Simulation summary

Task: estimate the r2SCAN meta-GGA result for Ti2AuB2 (space group Cmmm, no. 65) (remark: metallic, and in good metals electrons carry most of the heat).
Answer: electronic thermal conductivity by Wiedemann Franz at 300 K 41 W/(m K), bulk over shear modulus 1.53, longitudinal sound speed 6.54 km/s, transverse sound speed 3.86 km/s, mean sound speed 4.28 km/s, Debye temperature 560 K and minimum lattice thermal conductivity 1.5 W/(m K)

Task: estimate the r2SCAN meta-GGA result for the 99Ru Mössbauer spectrum of Y3Ru2 (space group P63/m, no. 176).
Answer: mean isomer shift against Ru metal 0.29 mm/s

Q: What does r2SCAN meta-GGA give for Ni2GaGe3 (space group C2221, no. 20)?
A: The elastic constant (C44) is 65.2 GPa, the elastic constant (C55) is 80.2 GPa and the elastic constant (C66) is 62.1 GPa.

Task: estimate the r2SCAN meta-GGA result for Sr2AlGe3 (space group Pnma, no. 62).
Answer: field gradient Vzz (Al) 1.34 ×10²¹ V/m², field gradient's asymmetry (Al) 0.06, quadrupole coupling size (Al) 4.74 MHz and highest NQR line (Al) 1.42 MHz